| crystal | system | functional | Si–C(leaving group) Wiberg bond index | charge of the central Si in Knizia's intrinsic atomic orbital scheme [e] | IAO charge q(C) of the leaving atom [e] |
|---|---|---|---|---|---|
| second intermediate in the aqueous cleavage of the Si-C bond of SiF3-C2H5 (a cluster model of a low-k film, as made or after a plasma) by HF2⁻ | 3 further explicit waters, etchant at 1 mol/L, associative path; at this point: adduct | ωB97M-V/SMD//B3LYP-D4 | 0.69 | 1.89 | -0.72 |